| formula | symmetry | theory | result |
|---|---|---|---|
| FeNi4Ge3 | P4/mmm | DFT-r2SCAN | E_f -0.01 eV/atom |
| AgAl4 | R-3m | optPBE-vdW | mean atomic volume 16.9 Å^3/atom |
| Au2Te2S | C2/m | N12 | mean atomic volume 28.0 Å^3/atom |
| SrGeBr6 | Fm-3m | DFT-PBEsol | theoretical lowest direct bandgap 0.223 eV |